PBEsol ΔSCF on r2SCAN+rVV10 geometries run on amorphous HfO2 with 6.7 OH groups/nm², surface O atom (bonded to H and Hf, and to Zr of the adsorbate; accepting an H bond from O; 1.7 Å below the adsorbate-free surface's top heavy atom) beside the adsorbed product of the step O-H* + ZrCp(NMe2)3 → O-Zr(C5H5)(NMe2)2* + HNMe2, coverage 0.84 × 10¹⁴ cm⁻² (remark: its lab check passed, but had no case like this; one small patch, and a learned potential made the glass; the product may have lower forms) finished: core-level O 1s binding energy (from the vacuum level of the adsorbate-free surface, calibrated to one measured line) = 535.84 eV, core-level O 1s binding-energy shift (relative to the substrate's own line) = 1.33 eV
r2SCAN run on interstitial O near the interfaces of Hf0.5Zr0.5O2 on an interfacial SiO2 layer on Si(001), 0.1 Å into the amorphous Hf0.5Zr0.5O2 from interface 2, the first interface of SiO2 with Hf0.5Zr0.5O2, bonded to 1 Si + 2 Zr at charge 0, bonded to 1 Si + 2 Zr at charge -2, Fermi level at the VBM of Si, against O2 molecules (remark: one site in one model; the defect moves or rebonds away from this site; not checked against measurements) finished: formation energy (charge 0) = 0.97 eV
PBEsol + non-self-consistent spin-orbit coupling on rescaled r2SCAN geometries run on molybdenum monophosphide (P-6m2), substrate-free layer, 1.11 nm thick, parallel to the (0001) plane, 7 atomic layers, Mo-terminated on both sides, ordered Cl adlayer of 5.5 atoms/nm² on the top surface, T = 300 K, transport along [11-20] (remark: not checked against measurements; the adsorbed atoms are so close that they probably repel and overlap) finished: ballistic conductance per width (Fermi level shifted by -0.2 eV) = 9.30 G₀/nm, ballistic conductance per width (Fermi level shifted by -0.1 eV) = 9.38 G₀/nm, ballistic conductance per width (Fermi level shifted by +0.1 eV) = 7.05 G₀/nm, ballistic conductance per width (Fermi level shifted by +0.2 eV) = 7.09 G₀/nm
HSE06//r2SCAN+rVV10 run on restructured a-Si3N4 with NH2 and NH groups after adsorption of 3.4 HF molecules per nm², removal of one surface atom as NH3(g), in-plane supercell area: 1.16 nm2 (remark: not checked against measurements; a rebuilt layer, which a real surface needn't reach; an upper bound; one patch of a glass that a learned potential made; the starting surface has a lower form) finished: removal energy (at the easiest site found, with any ligands taken from the surface) = 1.39 eV
r2SCAN run on amorphous 1:3:2 indium-gallium-zinc oxide, Zn atom (bonded to 4 O; 2.81 Å from the defect) at an O vacancy (charge 0; the missing O was bonded to 2 Ga and 1 Zn; nearest metals Ga at 1.7 Å, Ga at 1.7 Å, Zn at 2.8 Å, Ga at 3.2 Å and Ga at 3.3 Å) (remark: such values missed their lab check; a learned potential made the glass) finished: quadrupole coupling C_Q of ⁶⁷Zn = 35.6 MHz, field-gradient asymmetry η = 0.48
HSE06 run on unsaturated bond on a Ga atom bonded to three As atoms, close to the interface of Al2O3 on In0.5Ga0.5As(110), 0.8 Å into the In0.5Ga0.5As from interface 2, the lower (110) face of In0.5Ga0.5As against Al2O3, total charge 0, reaction: Ga• + H2 → Ga-H + H (remark: one path at one site in one model; may include a change elsewhere in the stack; not checked against measurements) finished: reaction energy from separated reactants to separated products = 1.49 eV
PBEsol on HSE06 geometries run on bixbyite yttrium sesquioxide, cobalt atom occupying an yttrium lattice site (Co(Y)), charge +2, spin 3, on the Y site with 6 O at a mean 2.28 Å, about C1 symmetry, nucleus: O with 1 Co at 1.85 Å and 3 Y at 2.41 to 2.48 Å, 1.85 Å from the atom with the most spin (remark: a lower, rearranged state exists) finished: isotropic ¹⁷O hyperfine coupling a = -10.8 MHz, axial ¹⁷O hyperfine coupling b (A∥ = a + 2b) = -1.96 MHz, quadrupole coupling eQVzz/h of ¹⁷O = -2.26 MHz, net spin on the atom (in its Voronoi cell) = 0.412 electrons
r2SCAN run on zinc-doped InAlP2 (P-4m2) containing 3.4×10²⁰ cm⁻³ of substitutional Zn_Al (3.12% of that sublattice), long-range-ordered alloy, regularly spaced neutral dopants, constrained to the pristine r2SCAN cell, no SO coupling (remark: the same calculation in HSE06 missed its lab check) finished: optical effective mass along c (undoped host with as many holes in rigid bands) = 0.715 m_e, optical effective mass perpendicular to c (undoped host with as many holes in rigid bands) = 0.541 m_e